Computed values

Crystal & Symmetry & Case & Theory & Remark & Result \\
\hline
(Mg, Ta)-codoped t-Hf$_{0.5}$Zr$_{0.5}$O$_{2}$ (P42/nmc) with dopants on 6.25% and 12.5% of cation sites, respectively & - & stress-free, one quasi-random Hf13Zr13Ta4Mg2O64 cell & r2SCAN+rVV10 & the tetragonal cell is distorted, and is tetragonal only on average & mass density 8.325 g cm⁻³; effective polar optical phonon frequency 210 cm-1 \\
P21/c HfO$_{2}$ co-doped with 3.12% La on the cation sublattice and 1.56% H on the anion sublattice & - & stress-free, one quasi-random Hf31LaO63H cell & r2SCAN+rVV10 & - & mass density 10.039 g cm⁻³; effective polar optical phonon frequency 344 cm-1 \\
tetragonal (P42/nmc) ZrO2 with La on 6.25% of the cation sites and Cl on 3.12% of the anion sites & - & stress-free, one quasi-random Zr30La2O62Cl2 cell & r2SCAN+rVV10 & the tetragonal cell is distorted, and is tetragonal only on average & mass density 5.986 g cm⁻³; effective polar optical phonon frequency 252 cm-1 \\
layer-doped t-ZrO$_{2}$ (P42/nmc, Ce cation fraction 12.5%, adjacent cation planes parallel to the polar phase's bc plane filled in succession) & - & stress-free, Zr28Ce4O64 cell & r2SCAN+rVV10 & - & mass density 6.251 g cm⁻³; effective polar optical phonon frequency 206 cm-1 \\
Mo & Im-3m & randomly placed Ge atoms on Mo sites, 12.0 per 100 lattice sites & DFT-PBEsol & - & ρ 10.2 g cm⁻³; volume change relative to the perfect crystal with the same number of lattice sites (uncertainty at least 0.5 percentage points) -0.7 % \\
solid Ga2(C7H16NO)2(tBu)4 (C7H16NO has SMILES CC(C)(C)NCCC[O-]) & - & molecular crystal, space group C2/c, 4 formula units per primitive cell, an ordered model of a disordered crystal & rev-vdW-DF2 & - & ρ 1.208 g cm⁻³; lattice constant along the unique axis 11.119 angstrom \\
wurtzite AlN co-doped with 25% Mg and 25% Hf on the cation sublattice, with the dopants forming complete columns along the c axis & - & stress-free, Al24Mg12Hf12N48 cell & r2SCAN+rVV10 & - & mass density 5.484 g cm⁻³; effective IR-active phonon frequency for E ⊥ c 604 cm-1; ω$_{eff}$,∥ of the polar phonons (∥ c) 404 cm-1 \\
CoSi$_{2}$ & Fm$\bar{3}$m, cubic & random substitution of cobalt by silver, 12.1 per 100 lattice sites, or 36% of the Co sites & DFT-PBEsol & - & ρ 5.19 g cm⁻³; volume change relative to the perfect crystal with the same number of lattice sites (uncertainty at least 0.5 percentage points) 13.2 % \\